transition-state theory on r2SCAN+rVV10 gives the reaction [C2H5S]* + Ru(EtCp)2 → EtCp* + [C2H5S]Ru(EtCp) (Ru(EtCp)2 = bis(ethylcyclopentadienyl)ruthenium) at a full inhibitor layer of diethyl disulfide (bound by Et2S2 → 2 C2H5S*; 2.8 per nm²), less one molecule per cell, on bare TiN(100) (1.78 nm² cell, gas at 10 Pa) (remark: not checked against measurements; from a constrained structure, not a true saddle; the constraint may raise the top; with estimated vibrations) a log10 of the first-order pre-exponential factor for reaction of the adsorbed species in s⁻¹ at 250 °C of 13.5 and a log10 of the surface reaction rate constant relative to the adsorbed state, k in s⁻¹, T = 250 °C of -11.0.